{"compound": "AlAs0.0625P0.0625Sb0.875/InAs on GaSb(001)", "method": "HSE06 + spin-orbit coupling", "conduction band offset ΔEc (positive if lower in AlAs0.0625P0.0625Sb0.875) [eV]": -1.320, "valence band offset ΔEv (positive if lower in InAs) [eV]": 0.137, "calculated Eg(AlAs0.0625P0.0625Sb0.875) [eV]": 1.446, "calculated Eg(InAs) [eV]": 0.263}